First-principles data

[transition-state theory on r²SCAN+rVV10 (no better than guessing on published processes)] clean TiN(100) versus amorphous SiO₂ with a surface OH density of 4.1 per nm², initial uptake of bis(cyclopentadienyl)ruthenium after the inhibitor aniline (100 Pa; a layer with a one-molecule gap in each cell wherever it stays), precursor pressure of 10 Pa (remark: this method missed its lab check on sticking probabilities; first steps on ideal surfaces, not a film's selectivity; one patch of a glass that a learned potential made; the limits are for a further step that takes 1 s or no time; the slab has a lower form; this approach missed its lab check on selectivity; uptake on TiN(100) is rough): lower bound of log10 of the TiN(100)-to-SiO₂ uptake-rate ratio at 150 °C = 16.4, upper limit of the base-10 logarithm of the uptake rate on TiN(100) relative to SiO₂ at 150 °C = 18.2